Q: What does DD-RSH-CAM give for a Ba atom occupying an Al lattice site in CuAu-ordered Ga<sub>0.5</sub>Al<sub>0.5</sub>As (space group P-4m2, no. 115) (alloy with an ordered atomic arrangement)?
A: The Ba–As nearest-neighbour bond length for charge +1 is 2.88 Å, the Δr(Ba) from the lattice site, q = +1 is 1.10 Å, the Ba–As nearest-neighbour bond length for charge 0 is 2.93 Å, the Δr(Ba) from the lattice site, q = 0 is 0.92 Å, the Ba–As nearest-neighbour bond length for charge -1 is 2.99 Å and the Δr(Ba) from the lattice site, q = -1 is 0.80 Å.